Simulation summary

According to r²SCAN on r²SCAN+rVV10 geometries, a surface Ga atom (bonded to 3 O, and to O of the adsorbate; 0.2 Å below the adsorbate-free surface's top heavy atom) beside intact adsorbed MoO2Cl2 on clean β-Ga2O3(010) surface (coverage = 0.73/nm2) (remark: the surface is metastable, as it has a lower form; at best metastable, as a reacted form is lower) has a ground-state Bader charge of Ga of 1.90 e and a Bader charge on core-ionised Ga, counting the hole's positive charge of 2.31 e.